First-principles data

With DFT (r2SCAN), we obtain for orthorhombic CaLaNi₂Ga₄ (Amm2) an imaginary part of the interband dielectric function at 0.5 eV of 78, an imaginary part of the interband dielectric function at 0.75 eV of 44, an imaginary part of the interband dielectric function at 1 eV of 28, an imaginary part of the interband dielectric function at 1.25 eV of 23, an imaginary part of the interband dielectric function at 1.5 eV of 19 and an imaginary part of the interband dielectric function at 2 eV of 14.
Calculations on tetragonal Y₂SnSi₂ (P4/mbm) with DFT (r2SCAN) yield an imaginary part of the interband dielectric function at 0.5 eV of 64, an imaginary part of the interband dielectric function at 0.75 eV of 43, an imaginary part of the interband dielectric function at 1 eV of 37, an imaginary part of the interband dielectric function at 1.25 eV of 40, an imaginary part of the interband dielectric function at 1.5 eV of 32 and an imaginary part of the interband dielectric function at 2 eV of 25.